First-principles data

HfPt2Cu, (100)-cut slab, thickness ≈ 8 Å, indexed as {110} in the underlying tetragonal cell, Zn substituted for the outermost Cu by HSE06 => work function 4.51 eV
Ca4Pt2Pd(0001) (space group R-3m), 7.9 Å slab by PBEsol => work function 2.50 eV
Ag5SnSe6(010) (space group C2/m), 5.8 Å slab by r2SCAN+SOC => work function 4.90 eV
BaRhB (space group P4/nmm), (100) surface, 9.7 Å film by LDA => work function 2.37 eV
In2SbSe(110) (space group P4/mmm), 5.9 Å slab by PBEsol (remark: doubtful) => work function 4.74 eV
ScZrSe(100) (space group P4/nmm), 11.3 Å slab by r²SCAN => work function 3.26 eV
AgCu5Zn4(101) (space group P4/mmm), 8.6 Å slab by LDA => work function 4.53 eV
Sc2PdZn6 (space group C2/m), (110) surface, 9.5 Å film by r²SCAN => work function 3.54 eV
ZrRhAg2(100) (space group I4/mmm), 5.7 Å slab by SG4 => work function 4.31 eV
Hf3MoRu2(110) (space group P4/mmm), 4.5 Å slab by r²SCAN => work function 3.91 eV
Ti5Ru3(110) (space group P4/mmm), 6.5 Å slab by LDA => work function 4.13 eV
Ba3Pt7Ga2 (space group C2/m), (100) surface, 13.8 Å film by PBEsol => work function 3.48 eV
BaNiSi(100) (space group P4/nmm), 6.0 Å slab by HSE06 => work function 2.71 eV
CaYS2(11-20) (space group P63/mmc), 9.7 Å slab by r2SCAN+D3(BJ)-ATM => work function 2.56 eV
RuCu2Al6 (space group P-3m1), (10-11) surface, 9.9 Å film by r2SCAN+SOC => work function 4.07 eV
MgZr3Co2(101) (space group P4/mmm), 5.9 Å slab by r²SCAN (remark: doubtful) => work function 3.78 eV
Y3Te2Se (space group I4/mmm), (110) surface, 11.8 Å film by PBEsol => work function 3.12 eV
HfTi2MoN4(11-20) (space group P-3m1), 7.3 Å slab by PBEsol => work function 3.52 eV
Zr2NiCu(010) (space group P21/m), 6.2 Å slab by r²SCAN => work function 3.78 eV
LiInF3, (001)-cut slab, thickness ≈ 13 Å, indices referred to the ordered cell, Tl substituted for the outermost In by TASK => work function 6.40 eV
Pt4Si(100) (space group P4/nmm), 7.9 Å slab by r2SCAN+D3(BJ) => work function 5.30 eV
YScPd(001) (space group Pnma), 16.6 Å slab by HSE06 => work function 2.79 eV
Ba7Sr4Ca, (10-10)-cut slab, thickness ≈ 12 Å, indices referred to the ordered cell, Eu substituted for the outermost Ba by PBEsol (remark: doubtful: the cells may differ in a second way, such as a distortion that only some of them made, so their differences needn't come from the stated change) => work function 2.66 eV
ZrCu2In, (110)-cut slab, ca. 9 Å thick, outermost copper exchanged for gold by HSE06 (remark: doubtful: this k-mesh is coarse for a metal) => work function 4.87 eV